1. Cu(hfac)(cod) adsorbed on Al-terminated θ-CuAl2(001) precovered with 15.9 Al per nm², 1.83 nm² cell, cod: 1,5-cyclooctadiene, hfac: hexafluoroacetylacetonate: rev-vdW-DF2 (remark: the surface itself rearranges) shortest bond from adsorbate Cu to surface Al 2.47 Å, shortest bond from adsorbate O to surface Al 1.80 Å, shortest bond from adsorbate C to surface Al 2.13 Å, longest Cu-C bond length within the adsorbate 2.25 Å, longest C-C bond length within the adsorbate 1.56 Å, longest O-C bond length within the adsorbate 1.45 Å